Simulation summary

AgCd2GaS4 (I-42m) by an optimally tuned hybrid (PBE-based) => tuned share of exact exchange at short range 28.9 %, spread of the Wannier function that it's tuned on 2.57 Å²
Na4Sn3S8 (C2/c) by an optimally tuned hybrid (PBE-based) => tuned share of exact exchange at short range 35.5 %, spread of the Wannier function that it's tuned on 2.07 Å²
Cu2InBSe4 (I-4) by an optimally tuned hybrid (PBE-based) => tuned share of exact exchange at short range 25.3 %, spread of the Wannier function that it's tuned on 5.06 Å²
LaZn2PN4 (I-42m) by an optimally tuned hybrid (PBE-based) => tuned share of exact exchange at short range 20.0 %, spread of the Wannier function that it's tuned on 1.89 Å²